Calculated properties

optB88-vdW//rev-vdW-DF2 gives the cleavage of adsorbed HCOOH to adsorbed CHOH plus adsorbed O on Mo(110) precovered to 1.1 PhMe per nm² (1.75 nm² surface supercell) (remark: the same calculation in rev-vdW-DF2 missed its lab check on clean surfaces' barriers; the clean surface's cell may differ in width) a change in apparent activation energy relative to the clean surface, both measured from the gas phase of 0.11 eV.
RPBE//rev-vdW-DF2 predicts that the reaction Rh(acac)(cod)* + H* → Rh(cod)* + Hacac* on Rh(111) precovered with 5.1 H per nm² (1.57 nm² cell, Hacac: acetylacetone (enol), acac: acetylacetonate, cod: 1,5-cyclooctadiene) (remark: a lower path, on which other bonds change too, may exist; the clean surface's value is doubtful; the clean surface's cell may differ in width) has a change in apparent activation energy relative to the clean surface, both measured from the gas phase of 0.01 eV.